Computed values

Formula  Space group  Theory  Result  experiment
rhombohedral RbNaB$_{2}$Br$_{8}$  R$\bar{3}$, No. 148  hybrid DFT (HSE06)  theoretical E$_{g}$^dir 5.91 eV; theoretical E$_{g}$^SOC 5.77 eV; theoretical direct gap E$_{g}$,dir with spin-orbit coupling included 5.77 eV  -
rhombohedral K$_{3}$Bi$_{3}$MnSe$_{8}$  R$\bar{3}$m, No. 166  r²SCAN+rVV10  theoretical E$_{g}$^dir 0.48 eV; theoretical E$_{g}$^SOC 0.41 eV  -
rhombohedral CeNF  R$\bar{3}$m, No. 166  hybrid DFT (HSE06)  theoretical E$_{g}$^dir 2.17 eV; theoretical E$_{g}$^SOC 2.03 eV  -
trigonal LiEuGaF$_{6}$  P$\bar{3}$1c, No. 163  hybrid DFT (HSE06)  theoretical E$_{g}$^dir 2.60 eV  -
Na2SrMnBr8  P2/m  hybrid DFT (HSE06)  theoretical E$_{g}$^dir 0.80 eV  -
tetragonal Mg$_{2}$Cd$_{3}$Se$_{5}$  I$\bar{4}$m2, No. 119  GW (G0W0@r²SCAN)  theoretical E$_{g}$^dir 2.69 eV; quasiparticle weight at the valence band maximum 0.78; quasiparticle residue at the bottom of the conduction band 0.81; theoretical E$_{g}$^SOC 2.58 eV; theoretical direct gap E$_{g}$,dir with spin-orbit coupling included 2.58 eV  -
triclinic C$_{20}$H$_{22}$CdN$_{8}$O$_{6}$  P$\bar{1}$, No. 2  hybrid DFT (HSE06)  theoretical E$_{g}$^dir 2.91 eV; theoretical E$_{g}$^SOC 2.84 eV  -
monoclinic C$_{7}$H$_{15}$F$_{6}$N$_{2}$O$_{2}$P  P2$_{1}$, No. 4  hybrid DFT (HSE06)  theoretical E$_{g}$^dir 6.42 eV; theoretical E$_{g}$^SOC 6.42 eV  -
orthorhombic K$_{2}$BaPbBi$_{2}$  Pmc2$_{1}$, No. 26  hybrid DFT (HSE06)  theoretical E$_{g}$^dir 0.67 eV; theoretical E$_{g}$^SOC 0.00 eV  -
C5H9NO4  Ibam  hybrid DFT (HSE06)  theoretical E$_{g}$^dir 5.18 eV; theoretical E$_{g}$^SOC 5.18 eV  -
orthorhombic AgGaP$_{2}$Se$_{6}$  Pbca, No. 61  hybrid DFT (HSE06)  theoretical E$_{g}$^dir 2.49 eV; theoretical E$_{g}$^SOC 2.48 eV  band gap 2.6 eV (α, orthorhombic)
monoclinic C$_{12}$H$_{10}$N$_{2}$NiO$_{4}$  C2/c, No. 15  hybrid DFT (HSE06)  theoretical E$_{g}$^dir 4.19 eV  -
tetragonal Ba$_{3}$SnCl$_{8}$  I4/mmm, No. 139  hybrid DFT (HSE06)  theoretical E$_{g}$^dir 5.04 eV; theoretical E$_{g}$^SOC 4.64 eV; theoretical direct gap E$_{g}$,dir with spin-orbit coupling included 4.92 eV  -
C3H6P2O3  Pmn21  hybrid DFT (HSE06)  theoretical E$_{g}$^dir 6.15 eV; theoretical E$_{g}$^SOC 6.08 eV  -
Cs3Sr2CaCl9  P-3m1  hybrid DFT (HSE06)  theoretical E$_{g}$^dir 6.65 eV; theoretical E$_{g}$^SOC 6.52 eV  -
triclinic Nb$_{2}$Se$_{9}$  P$\bar{1}$, No. 2  hybrid DFT (HSE06)  theoretical E$_{g}$^dir 1.52 eV; theoretical E$_{g}$^SOC 1.48 eV  -